Simulation summary

WFeSn (F4̄3m, cubic) was studied in r2SCAN, where its elastic stiffness C11 equals 365 GPa, its elastic stiffness C12 equals 122 GPa and its elastic stiffness C44 equals 66.0 GPa. SrCa₂TeO₆ (P2₁/c, monoclinic) was studied in r2SCAN, where its elastic stiffness C11 equals 201 GPa, its elastic stiffness C12 equals 80.0 GPa, its elastic stiffness C13 equals 62.7 GPa, its elastic stiffness C22 equals 220 GPa, its elastic stiffness C23 equals 53.5 GPa and its elastic stiffness C33 equals 169 GPa. Within r²SCAN+U shifted to the HSE06 gap, LiCaVF₆ (P312, trigonal) is found to have a real part of the refractive index at 589 nm with the electric field perpendicular to c of 1.48 and a refractive index at 589 nm for light polarized along c of 1.47. Within r²SCAN+U, MnPdTeO₆ (P3̄1c, trigonal) is found to have an energy separation to the next valence band of the same spin of 0.00 eV. CaAu₄In₂Al (R3̄m, rhombohedral) was studied in r2SCAN, where its Bader volume averaged over Ca sites equals 14.3 Å3, its Bader volume averaged over Au sites equals 26.2 Å3, its Bader volume averaged over In sites equals 19.8 Å3 and its Bader volume averaged over Al sites equals 7.6 Å3. Within r2SCAN, La₃Ru₂Zn (P4/mmm, tetragonal) is found to have a PDOS(E_F) of lanthanum 5d orbitals per eV per atom of La of 0.59, a PDOS(E_F) of lanthanum 4f orbitals per eV per atom of La of 0.10, a PDOS(E_F) of ruthenium 4d orbitals per eV per atom of Ru of 0.69 and a PDOS(E_F) of zinc 3d orbitals per eV per atom of Zn of 0.009. Within r2SCAN, IrPd₂In₄ (I4/mmm, tetragonal) is found to have an Ir 5d orbital occupancy per atom of 8.2, a centroid of the occupied Ir 5d PDOS (E_F = 0) of -2.74 eV, a Pd 4d orbital occupancy per atom of 9.4, a centroid of the occupied Pd 4d PDOS (E_F = 0) of -3.60 eV, an In 5s orbital occupancy per atom of 1.0 and a centroid of the occupied In 5s PDOS (E_F = 0) of -6.73 eV. Within r2SCAN, ScMg5Ag6 (Immm) (remark: metallic, and in good metals electrons carry most of the heat) is found to have a B/G of 2.32, a v_l of 4.31 km/s, a shear wave velocity of 2.25 km/s, a Debye sound velocity v_D of 2.52 km/s, a Debye temperature θ_D of 284 K and a minimal lattice thermal conductivity (k_min) of 0.70 W m⁻¹ K⁻¹.